formula; space group; theory; remark; enthalpy of mixing ΔH_mix from the Im-3m end members V3W5 and V3Cr5 [meV/atom]
V3Cr2W3; Fmmm; mBEEF; doubtful: it includes the strain energy of another functional's geometry; 49.34